- Li2CdGeSe3Te (Cm): PET-MAD-S 1.6 (machine-learned potential) ΔHf -0.82 eV/atom
- AlScCs₂F₄Cl₄ (I4/mmm, no. 139): PBEsol ΔHf -2.78 eV/atom